Computed values

With HSE06, we obtain for interstitial C near the interface between nitrided SiO$_2$ and the polar faces of 4H-SiC (0.6 Å into the amorphous SiO2 from interface 2, the C face, (000-1), of 4H-SiC against nitrided SiO2, bonded to 1 C + 3 Si at charge +2, bonded to 1 C + 2 Si at charge -4) (remark: one site in one model; its rebonding leaves an atom further out short of a bond; the defect moves or rebonds away from this site; this method missed its lab check) an isotropic C$\bar{1}$3 HFC of the atom with the most spin, q = -2 of 17.6 MHz.